rVV10 run on Na₂AcYTe₂S₂ (#10) (remark: doubtful: it includes the strain energy of another functional's geometry) finished: energy of mixing from Na2AcYS4 and Na2AcYTe4 in the P2/m structure = 79.61 meV/atom